## silicon ad-atom on a single freestanding sheet of 2H-phase MoS2
HSE06 results
remark: such sites, shapes and spins missed their lab check
net spin moment (charge -1): 1 μB
distance from the Si atom to its nearest neighbour, S (charge -1): 2.22 Å
height of the Si atom above the sheet's outer atomic plane (charge -1): 1.76 Å
Bader charge of the Si atom (charge -1): 0.81 e